First-principles data

formula & symmetry & system & theory & remark & result & expt. \\
\hline
rhombohedral GeMg2O6Ti & R3, No. 146 & biaxial ε_∥ = -1%, (0001) plane & HSE06 & - & calculated band gap 5.15 eV & - \\
orthorhombic KNaTe & Pnma, No. 62 & using the KNaSe cell parameters & PBEsol & without LO-TO splitting & top optical phonon 225 cm⁻¹ & - \\
CaTlScN2 & R3m & - & PET-OMat-S (machine-learned potential) & - & shear modulus (Hill average) 55.29 GPa; Young's modulus (Hill average) 134.9 GPa; Poisson's ratio (Hill average) 0.220; longitudinal speed of sound in a polycrystal 4.882 km/s; transverse speed of sound in a polycrystal 2.925 km/s; elastic Debye temperature 379.9 K & - \\
FeSi-type OsSi & P213 & - & GW (G0W0@PBEsol) & - & calculated band gap 0.83 eV & band gap = 0.34 eV (cubic) \\